low-density non-crystalline InGaZnO4 (mass density 4.75 g/cm³), O atom (neighbours Ga at 1.79 Å (which has 4 O), Ga at 1.80 Å (3 O); 2.81 Å from the defect) at an O vacancy holding one H (charge -1; as H on metal; the missing O was bonded to 2 In, 1 Ga and 1 Zn; nearest metals Ga at 1.7 Å, Zn at 2.6 Å, In at 2.6 Å, In at 3.0 Å and Zn at 3.4 Å) by LAK on r2SCAN geometries (remark: such values missed their lab check; a learned potential made the glass; it may ionize in a larger cell; metals trap two of the electrons, and in HSE06 such forms are almost never as stable as charge +1; includes a lasting rearrangement of the glass) -> quadrupole coupling C_Q of ¹⁷O -6.06 MHz, field-gradient asymmetry η 0.61
the gas-phase dissociative electron attachment e⁻ + ZnMe(NC4H8) → Zn(NC4H8)⁻ + CH3, ligand: pyrrolidino by B2GP-PLYP-D3(BJ)//ωB97X-D3(BJ) (remark: not checked against measurements) -> thermochemical threshold energy at 0 K 1.79 eV
diamond cubic Si (space group Fd-3m, no. 227), pair made of an interstitial nitrogen atom and an interstitial carbon atom, charge 0, spin 1/2, about Cs symmetry, nucleus: Si with 1 C at 1.79 Å and 3 Si at 2.33 to 2.39 Å, 1.79 Å from the atom with the most spin by r2SCAN on HSE06 geometries -> net spin on the atom (in its Voronoi cell) 0.010 electrons
aqueous-phase reaction between NH2OH and Mo(O)2(OH)(OMo(O)2(OH)) producing Mo(O)2(OH)(ONH2) and Mo(O)2(OH)2, undissociated solutes at 1 mol L⁻¹ in pure water, no explicit solvent molecules by LC-ωPBE-D3(BJ)/SMD//B3LYP-D4 (remark: checked against only a few measurements) -> Gibbs energy of reaction at 25 °C -22.0 kJ/mol
bare Cu2O(111), ordered monolayer of the thiol C7H8S (R-SH → RS* + H*, R = benzyl, H* on a surface anion), 3.23 molecules per nm², 1 per cell by rev-vdW-DF2 (remark: not checked against measurements; a non-stoichiometric surface may be more stable; includes a rearrangement of the surface) -> reaction energy per molecule (from the uncoated surface and the gas, negative if favourable) -2.09 eV, reaction energy per area (from the uncoated surface and the gas, negative if favourable) -6.7 eV/nm²
6-atom ruthenium cluster supported on bare β-Mo2N(001), unreacted on the surface by RPBE (remark: the same calculation in r2SCAN+rVV10 missed its lab check; a larger cell may hold a lower, longer shape; the flat form isn't level) -> energy of the heaped or upright form less the flat-lying form -0.34 eV
ZrHfO4 (space group Cmmm, no. 65), yttrium replacing zirconium by r²SCAN -> Bader charge of the Y atom (defect charge -1) 2.26 e
the gas-phase dissociative ionization e⁻ + SiMeCl3 → SiMeCl2 + Cl⁺ + 2 e⁻ by r2SCAN-D4//ωB97X-D3(BJ) (remark: not checked against measurements) -> thermochemical threshold energy at 0 K 17.71 eV
gas-phase electron-impact dissociative ionization e + WCl3Br → WCl3⁺ + Br + 2e by ωB97M-V//ωB97X-D3(BJ) (remark: not checked against measurements; a ground state's spin is unsure) -> thermochemical threshold energy at 0 K 11.41 eV
the reaction W(CO)4* → W(CO)3* + CO* on Si-terminated tetragonal WSi2(112) by harmonic transition-state theory on rev-vdW-DF2 (remark: this method missed its lab check on barriers; no saddle, as the path falls straight to the products) -> log10 of the forward rate constant in s⁻¹ (200 °C) 10.1, log10 of the forward rate constant in s⁻¹ (300 °C) 10.6, log10 of the forward rate constant in s⁻¹ (400 °C) 11.1, log10 of the backward rate constant in s⁻¹ (300 °C, per site at unit coverages) 7.8
Mn segregant at the Ti-terminated Cu(111)/TiN(111) coincidence interface, one impurity atom per 0.66 nm², near-coincidence match of 4:3 surface cells, in-plane rotation 30°, misfit accommodated by straining TiN -2.4% and -2.4% by RPBE (remark: the same calculation in r2SCAN missed its lab check; an idealized interface, with no sites tried inside the TiN; the conductor would break within itself first) -> Rice-Wang change in the work of separation per solute atom (negative if embrittling) (solute on the TiN fracture surface) 0.39 eV
F⁻ production by DEA to gas-phase CaF2 with CaF as the neutral fragment by PBE0-D3(BJ)//ωB97X-D3(BJ) (remark: not checked against measurements) -> thermochemical threshold energy at 0 K 2.60 eV